Calculated properties

Compound & Space group & Case & Theory & Result \\
\hline
orthorhombic CoNiSi2 & Pmm2 & - & DFT (PBEsol) & average DOS within approximately ±0.4 eV of the Fermi level 0.399 states/eV per atom; electron spin polarization in an energy window around EF -16.41 %; maximum local spin moment 0.281 μ_B \\
rock-salt titanium(III) nitride & - & point defect In(Ti), 1 in every 16 substituted & DFT (LDA) & average DOS within approximately ±0.4 eV of the Fermi level 0.387 states/eV per atom \\
cubic Ir4Mn3Al & Im-3m & - & DFT (r2SCAN) & average DOS within approximately ±0.4 eV of the Fermi level 0.504 states/eV per atom; electron spin polarization in an energy window around EF 95.33 %; maximum local spin moment 3.581 μ_B \\
monoclinic ZrPt2Se3Te3 & Cm & - & rev-vdW-DF2 & average DOS within approximately ±0.4 eV of the Fermi level 0.271 states/eV per atom \\
FeB-type zirconium monosilicide & - & - & DFT (r2SCAN) & average DOS within approximately ±0.4 eV of the Fermi level 0.280 states/eV per atom \\
tetragonal SrPd2Ge2 & I4/mmm & point defect As(Ge), 25% As substitution & MS2 & average DOS within approximately ±0.4 eV of the Fermi level 0.521 states/eV per atom \\
hexagonal ThCoPb & P-62m & - & AM05 & average DOS within approximately ±0.4 eV of the Fermi level 0.563 states/eV per atom \\
Mo3ReS7Te & P3m1 & neutral S vacancy (site 6 of 7), 36-atom cell & rev-vdW-DF2 & average DOS within approximately ±0.4 eV of the Fermi level 0.251 states/eV per atom \\